| crystal | symmetry | case | theory | remark | C 1s core-level shift with respect to C_Si in the 0 charge state [eV] | initial-state C 1s binding-energy shift with respect to the C_Si defect with charge 0 [eV] | core-hole screening contribution to the C 1s binding-energy shift with respect to substitutional C_Si with charge 0 [eV] |
|---|---|---|---|---|---|---|---|
| α-quartz SiO2 | P3_221 | C substitutional on Si complexed with a Ga substitutional on Si, charge -1, atom: C with 4 O at 1.33 to 1.43 Å, part of the defect | r2SCAN ΔSCF | such values missed their lab check | -1.56 | -1.50 | -0.06 |